Q: What does r2SCAN+U give for K3MgO9Pu2 in Cm?
A: The minimum Pu–O interatomic distance is 1.95 angstrom, the minimum Mg–O interatomic distance is 2.09 angstrom and the minimum K–O interatomic distance is 2.87 angstrom.

Task: estimate the r²SCAN result for IrLaMg4 in Pmma.
Answer: R(450 nm) 51 %, R(550 nm) 54 %, R(633 nm) 64 % and R(650 nm) 65 %

Q: What does r2SCAN+rVV10 give for Ga2InSe4 in P-42m?
A: The R(450 nm) is 24 %, the R(550 nm) is 15 %, the R(633 nm) is 9 % and the R(650 nm) is 9 %.

Task: estimate the r²SCAN result for Sc5Zr in P-62m.
Answer: magnetization M 0.06 μB/atom

Q: What does HSE give for C2H5N9O in P21/c?
A: The computed energy band gap is 5.16 eV.

Q: What does r²SCAN give for Sb-121 Mossbauer data on BiSb2Zr2 in P4/mbm?
A: The antimony isomer shift referenced to InSb is 0.36 mm/s, the eQV_zz(Sb) is -2.05 mm/s, the principal EFG component V_zz at the Sb site is 4.69 ×10²¹ V/m² and the quadrupole asymmetry parameter for antimony is 0.43.

Task: estimate the r²SCAN result for Bi4C3Sc10 in I4/mmm.
Answer: average interband contribution to Im(ε) in the 800–2500 nm range 21

Q: What does r2SCAN+rVV10 give for Cl2FeMnY2 in P3m1?
A: The σ_abs/V for a small spherical nanoparticle in water at λ = 400–700 nm is 16 μm²/μm³ and the σ_abs/V for a small spherical nanoparticle in water at λ = 700–1350 nm is 5.8 μm²/μm³.